{"formula": "Ir8AgPtCu2", "sg": "Imm2", "xc": "PET-OMat-S (machine-learned potential)", "bulk modulus [GPa]": 258}
{"formula": "ordered Ga0.5Al0.5BP2", "sg": "Cm", "xc": "PET-OMat-S (machine-learned potential)", "bulk modulus [GPa]": 109}
{"formula": "Zr2Ni2GaSb (zirconium nickel gallium antimonide)", "sg": "I-42d", "xc": "MACE-MPA-0 (machine-learned potential)", "bulk modulus [GPa]": 138}
{"formula": "HfSn2GeO8", "sg": "Immm", "xc": "SevenNet-0 (machine-learned potential)", "bulk modulus [GPa]": 178}
{"formula": "Nb-Ni-Al compound Nb2NiAl3", "sg": "P63/mmc", "xc": "PBEsol", "bulk modulus [GPa]": 168}
{"formula": "LiRhS2 (lithium rhodium sulfide)", "sg": "P-3m1", "xc": "AM05", "bulk modulus [GPa]": 73}
{"formula": "LiCu2TaSe4 (lithium copper tantalum selenide)", "sg": "P-42m", "xc": "SevenNet-0 (machine-learned potential)", "bulk modulus [GPa]": 18}
{"formula": "GeLaORh", "sg": "P4/nmm", "xc": "MACE-MPA-0 (machine-learned potential)", "bulk modulus [GPa]": 108}
{"formula": "Tl4InI5 (thallium indium iodide)", "sg": "Immm", "xc": "PET-OMAD-S (machine-learned potential)", "bulk modulus [GPa]": 16}
{"formula": "K2NiCl5 (potassium nickel chloride)", "sg": "I4mm", "xc": "SevenNet-l3i5+D3(BJ) (machine-learned potential)", "bulk modulus [GPa]": 17}
{"formula": "Ca4Ir4Ru3Au", "sg": "P2/m", "xc": "PBEsol", "bulk modulus [GPa]": 161}
{"formula": "Rh-Ag-Au compound RhAg6Au2", "sg": "Immm", "xc": "PET-OMat-S (machine-learned potential)", "bulk modulus [GPa]": 105}
{"formula": "Hg3S2Se", "sg": "Cmc21", "xc": "Stillinger-Weber (force field)", "bulk modulus [GPa]": 62}
{"formula": "zinc telluride", "sg": "P4/nmm", "xc": "r²SCAN+rVV10", "bulk modulus [GPa]": 22, "experimental value": "ZnTe (cubic ZnS type, F-43m): bulk modulus = 51 GPa (mean cation polyhedral modulus, equals crystal's by symmetry)"}
{"formula": "TiSb4", "sg": "Cmmm", "xc": "PBEsol", "bulk modulus [GPa]": 55}
{"formula": "ScNbC2 (scandium niobium carbide)", "sg": "P63/mmc", "xc": "PBEsol", "bulk modulus [GPa]": 236}
{"formula": "B2F8Mg", "sg": "C2/m", "xc": "SevenNet-l3i5+D3(BJ) (machine-learned potential)", "bulk modulus [GPa]": 24}
{"formula": "Mg-Zr compound MgZr3", "sg": "R-3m", "xc": "PET-MAD-S 1.6 (machine-learned potential)", "bulk modulus [GPa]": 64}
{"formula": "Ir2Co4Pt", "sg": "Imm2", "xc": "PET-OMat-S (machine-learned potential)", "bulk modulus [GPa]": 128}
{"formula": "CuGaSnSiO6", "sg": "R3", "xc": "MACE-MPA-0 (machine-learned potential)", "bulk modulus [GPa]": 169}
{"formula": "CuO14S2Sc2Te2", "sg": "P-1", "xc": "SevenNet-l3i5 (machine-learned potential)", "bulk modulus [GPa]": 48}
{"formula": "Mg3SeTe2", "sg": "Cc", "xc": "PET-MAD-S 1.6 (machine-learned potential)", "bulk modulus [GPa]": 39}
{"formula": "Cs2Mg2KTlTe4", "sg": "Cm", "xc": "r²SCAN", "bulk modulus [GPa]": 13}
{"formula": "Hf-Pd-Cu-Ga compound HfPdCuGa", "sg": "F-43m", "xc": "PBEsol", "bulk modulus [GPa]": 161}
{"formula": "ordered Y3Mg0.5Zn1.5Ga", "sg": "Cm", "xc": "r²SCAN", "bulk modulus [GPa]": 63}
{"formula": "Mn-Fe-Co compound MnFe3Co", "sg": "Cm", "xc": "MEAM (force field)", "bulk modulus [GPa]": 178}
{"formula": "RbNbI6", "sg": "R-3", "xc": "PET-OMAD-S (machine-learned potential)", "bulk modulus [GPa]": 10}
{"formula": "ordered GeTe0.5S1.5", "sg": "C2", "xc": "PBEsol", "bulk modulus [GPa]": 19}
{"formula": "Ag2CuSnSe4 (silver copper tin selenide)", "sg": "I-4", "xc": "PBEsol", "bulk modulus [GPa]": 61}
{"formula": "MgIn2Ga", "sg": "I-4m2", "xc": "SevenNet-l3i5 (machine-learned potential)", "bulk modulus [GPa]": 39}
{"formula": "Rb2InBr5", "sg": "P4/mmm", "xc": "r²SCAN", "bulk modulus [GPa]": 12}
{"formula": "In2AlGa3P6 (indium aluminum gallium phosphide)", "sg": "Cm", "xc": "PET-OMAD-S (machine-learned potential)", "bulk modulus [GPa]": 67}